Computed values

* Sc4CdGa11 in Ama2, far pair: r2SCAN density of states within about 0.4 eV of the Fermi level 0.322 states/eV per atom, interaction energy of the pair (negative for attraction) 0.040 eV
* A15 V3As: LDA density of states within about 0.4 eV of the Fermi level 0.840 states/eV per atom
* WMoSi2 in P4mm, neutral Mo-on-W antisite, 32-atom cell: r2SCAN density of states within about 0.4 eV of the Fermi level 0.311 states/eV per atom
* In2Au3Cu3 in Pmmm, #47: PBEsol density of states within about 0.4 eV of the Fermi level 0.303 states/eV per atom
* NiPtFe3Mn3 in P4mm, #99, neutral iron-on-nickel antisite (Fe_Ni), calculated in a cell of 32 atoms: PBEsol (remark: doubtful) density of states within about 0.4 eV of the Fermi level 1.256 states/eV per atom, spin polarisation near the Fermi level 0.12 %, net spin moment of the cell 22.05 μB, largest spin moment on one atom 2.050 μB
* ZnAuPd2 in P4/mmm, #123: r2SCAN density of states within about 0.4 eV of the Fermi level 0.259 states/eV per atom
* W3NbS8 in Pm, #6, bismuth-for-sulfur substitution (Bi_S) (site 7 of 8), on 1 of 32 sublattice sites: TM density of states within about 0.4 eV of the Fermi level 0.270 states/eV per atom
* Pd6TiSc in P4/mmm, #123, gold-for-palladium substitution (Au_Pd) (next to 8 Pd and 4 Ti), on 1 of 24 sublattice sites: HSE06 (remark: doubtful) density of states within about 0.4 eV of the Fermi level 0.230 states/eV per atom